First-principles data

Q: What does transition-state theory on optB88-vdW//r2SCAN+rVV10 give for the reaction triazole → C2H3N3* (with its ring open; triazole = 1,2,4-triazole) on bare ruthenium(0001) (10 Pa gas pressure, 1.01 nm² cell) (remark: r2SCAN+rVV10 missed its lab check on sticking probabilities; with estimated vibrations)?
A: The log10 of the net rate per site in s⁻¹, ignoring competing reactions (150 °C) is 4.5, the log10 of the net rate per site in s⁻¹, ignoring competing reactions (250 °C) is 4.4, the log10 of the net rate per site in s⁻¹, ignoring competing reactions (350 °C) is 4.4 and the log10 of the net rate per site in s⁻¹, ignoring competing reactions (450 °C) is 4.3.

Q: What does rev-vdW-DF2//r2SCAN+rVV10 give for the reaction N-H* + Ru(EtCp)(dmpd) → N-Ru(EtCp)* + Hdmpd (first ligand exchange; dmpd = 2,4-dimethylpentadienyl) on β-Si3N4(0001) terminated with 6.0 NH2 and 6.0 NH groups per nm² (surface cell area 1.50 nm²) (remark: r2SCAN+rVV10 missed its lab check on barriers)?
A: The activation barrier (from the adsorbed state) is 1.81 eV, the transition-state energy (relative to the separated reactants) is 1.18 eV, the reverse barrier (from the adsorbed products) is 0.42 eV and the overall barrier (largest rise from any state to a later one, desorption included) is 1.89 eV.

Task: estimate the optB88-vdW//rev-vdW-DF2 result for the surface reaction NH3_ads → NH2_ads + H_ads on single-crystal Cu(111) (remark: the same calculation in rev-vdW-DF2 missed its lab check).
Answer: activation barrier from the adsorbed reactant 1.69 eV and energy of the transition state relative to the gas-phase reactant 1.01 eV

Q: What does HSE06 give for a vanadium substitutional on silicon in α-quartz SiO2 (charge 0, spin 1/2, about C2 symmetry, nucleus: O with 1 Si at 1.62 Å and 1 V at 1.76 Å, 1.76 Å from the atom with the most spin, mean of 2 alike)?
A: The principal ¹⁷O hyperfine value (smallest in size) is 5.36 MHz, the principal ¹⁷O hyperfine value (middle in size) is -8.72 MHz, the principal ¹⁷O hyperfine value (largest in size) is 11.0 MHz and the core-polarization part of the isotropic ¹⁷O hyperfine coupling is 0.26 MHz.

Task: estimate the r2SCAN+rVV10 result for wurtzite AlN with Ca on 16.7% of the cation sites and V on 8.33% of the cation sites (stress-free, one quasi-random Al36Ca8V4N48 cell, lowest unconstrained path found for polarization reversal in 48 formula units) (remark: not checked against measurements).
Answer: switching barrier 74.0 meV per formula unit

Q: What does r2SCAN with semicore states give for a Ga atom (bonded to 4 O at 1.80 to 1.87 Å) (the lower in coupling of 2 such) in a-InGaZnO (In:Ga:Zn = 1:3:2) (quenched sample no. 7, free of defects) (remark: such values missed their lab check; a learned potential made the glass)?
A: The quadrupole coupling C_Q of ⁷¹Ga is -12.8 MHz.

Q: What does ωB97M(2) with measured sublimation enthalpies and rev-vdW-DF2's formation energy of the solid give for the reaction NbBr5(g) + 9/2 SiH3CH3(g) → NbSi2(s) + 5/2 SiBr2(g) + 27/4 H2(g) + 9/2 CH3(g) (remark: the same calculation in ωB97M-V missed its lab check)?
A: The reaction enthalpy at 298 K is 10.36 eV.

Q: What does PBEsol on r2SCAN+rVV10 geometries give for V_Al–O_N at the 180° (11-20) DW in w-AlN (armchair inversion DW, two-site defect carrying charge -2 at (0.333, 0.667, 0) and (0.333, 0.667, -0.5) in the high-symmetry nonpolar cell, 1 per 107 Å² of DW, motion in the flat-wall approximation) (remark: not checked against measurements)?
A: The barrier for the same area of wall without the defect is 1.873 eV.

Task: estimate the LC-ωPBE-D3(BJ)/SMD//B3LYP-D4 result for the reaction H2O2 + SiH(OH)(PH2)(SiH3) → H2O + Si(OH)2(PH2)(SiH3) in aqueous solution (1 M in pure H2O, no dissociation, no explicit solvent waters) (remark: checked against only a few measurements).
Answer: Gibbs energy of reaction at 25 °C -437.1 kJ/mol

Task: estimate the r2SCAN+rVV10//rev-vdW-DF2 result for NH2NH adsorbed on the Mo(110) surface precovered with 1.7 × 10^14 (CH3)3CN/cm² (1.75 nm² surface supercell) (remark: the same calculation in rev-vdW-DF2 missed its lab check on clean surfaces; the clean surface's cell may differ in width).
Answer: change in adsorption energy from the clean surface (positive if weaker) 0.07 eV

Q: What does r2SCAN+rVV10 give for the (110) surface of polar orthorhombic (Pmn21) HfO2 (with water at a chemical potential of -1.0 eV from a free molecule's energy at 0 K, lowest termination found) (remark: this method missed its lab check)?
A: The surface energy is 1.02 J/m².

Task: estimate the transition-state theory on rev-vdW-DF2//r2SCAN+rVV10 result for (1-ethyl-1,4-cyclohexadiene)(ethylbenzene)ruthenium adsorbed on a full inhibitor layer of aniline (bound by aniline → C6H6N* + ½ H2; 4.5 per nm²), less one molecule per cell, on bare TiN(100) (1.78 nm² cell, gas at 10 Pa) (remark: not checked against measurements; its electronic state is in doubt; with estimated vibrations).
Answer: log10 of the equilibrium fractional coverage by the intact molecule, ignoring reactions (250 °C) -8.8

Q: What does transition-state theory on optB88-vdW//r2SCAN+rVV10 give for the reaction O-H* + HfCp(OMe)3 → O-Hf(C5H5)(OMe)2* + MeOH (HfCp(OMe)3 = (cyclopentadienyl)trimethoxohafnium) on amorphous Al2O3 with 7.2 OH per 100 Å² of surface (10 Pa gas pressure, 1.11 nm² cell) (remark: r2SCAN+rVV10 missed its lab check on sticking probabilities; a lower path may exist; one patch of a glass that a learned potential made; the slab has a lower form)?
A: The Arrhenius activation energy of the reaction from the adsorbed state (250 °C) is 0.10 eV, the log10 of the rate constant of the reaction from the adsorbed state in s⁻¹ (250 °C) is 10.7, the log10 of the reverse rate constant in s⁻¹ (250 °C) is 11.7 and the log10 of the reaction probability per collision (250 °C) is 0.0.

Q: What does r2SCAN+rVV10 give for the reaction C(CH3)3* → H* + CH2C(CH3)2(g) (β-hydride elimination; the group's β H atom goes to a surface Ge atom that is two bonds from its site) at the two atoms of one dimer (Ge-C(CH3)3 and Ge-H) on Ge(001)-(2×1) with no spectator adsorbates around the reaction site (surface cell area 2.56 nm²)?
A: The zero-point correction to the activation barrier is -0.18 eV and the zero-point correction to the reaction energy (to the separated products) is -0.11 eV.

Task: estimate the r2SCAN + a Boltzmann size-effect model result for tetragonal Co2CaSi2 (I4/mmm) ((111) surface orientation, [1-10] transport direction, no grain boundaries, purely diffuse surface scattering) (remark: not checked against measurements; its bulk resistivity comes from a calculation that missed its lab check).
Answer: square-wire resistivity at 295 K (5 nm wide) 51.2 μΩ cm, square-wire resistivity at 295 K (10 nm wide) 32.6 μΩ cm and square-wire resistivity at 295 K (20 nm wide) 23.1 μΩ cm

Q: What does r2SCAN with HSE06 band edges give for a sulfur substitutional on oxygen in monoclinic ZrHfO4 (P21) (ordered alloy, Wyckoff position 2a, neighbors: 2 Zr + 1 Hf + 1 O, mean distance 2.21 Å) (remark: a further charge may be stable)?
A: The highest stable charge is 4 e and the lowest stable charge is 0.00 e.